Calculated properties

compound, space group, case, theory, remark, result, experimental value
Sn2Ge2SeTe3 (010), Cm, slab thickness = 4.3 Å, PBE, -, conduction band minimum below the vacuum level 3.9 eV, -
SnSi5, P3m1, "Co_Si defect (site 3 of 5), 1 in every 20 substituted", PBE, -, a-axis length 3.978 Å; unit-cell parameter c 9.731 Å; average distance from the impurity site to the 4 nearest atoms 2.222 Å; change in average atomic volume -2.278 %, -
LaMg4Si3, P4/mmm, -, PBE+D3(BJ), -, density of states within about 0.4 eV of the Fermi energy 0.285 states/eV per atom, -
In4AlP3As2 (11-20), R3m, slab thickness = 4.2 Å, PBEsol, -, conduction band minimum below the vacuum level 3.7 eV, -
In3PAs2, Imm2, -, PBEsol, doubtful, elastic Debye temperature θ_D 244.9 K, -
Nb2CAl, R-3m, -, PBE, -, density of states within about 0.4 eV of the Fermi energy 0.553 states/eV per atom, -
tetragonal tungsten silicide, -, -, rev-vdW-DF2, -, density of states within about 0.2 eV of the Fermi energy 0.089 states/eV per atom, -
Na4MgCdCl8, P2/m, -, SevenNet-l3i5 (machine-learned potential), -, compression modulus 24 GPa, -
CaCu2O3, Pmmn, "neutral V_Ca defect, 24-atom host supercell", PBE, -, average outward breathing displacement of the defect's nearest neighbours 0.157 Å; largest host-atom relaxation distance 0.335 Å, -
HfSSe, P3m1, "two-dimensional structure, 4-layer", LDA, doubtful, E_vac − E_VBM 6.1 eV, -
Cd2ZnTe3, P3m1, "(11-20) surface, 4.6 Å film", AM05, -, E_vac − E_VBM 5.4 eV, -
TaNbP2 (010), Pc, slab thickness = 9.4 Å, r²SCAN, -, surface energy γ 2.3 J/m², -
Na3Cr3GeO8, P2/m, "neutral H_i defect, 30-atom host supercell, chemical potentials taken from the elemental phases", PBE, doubtful: it includes the strain energy of another functional's geometry, E_form 1.7 eV, -
willemite-II trisilicon tetranitride, -, "neutral V_N defect, 28-atom host supercell", PBE0, -, theoretical maximum gap around the Fermi energy 2.448 eV; theoretical energy separation between the highest filled and lowest empty states 0.000 eV; cell spin magnetic moment 1 μB; maximum site-projected spin moment 0.096 μB, undoped Si3N4 (amorphous): band gap 5.0 eV (approximate value)
ScCu2InO4, P-3m1, "neutral Cu-on-In antisite, under -1% of biaxial strain in the (0001) plane, 32-atom cell, from the pure elements", MACE-MPA-0 (machine-learned potential), -, E_form 2.7 eV, -
SbTe (10-10), P-3m1, slab thickness = 12.4 Å, PBEsol, -, theoretical band gap 0.0 eV, -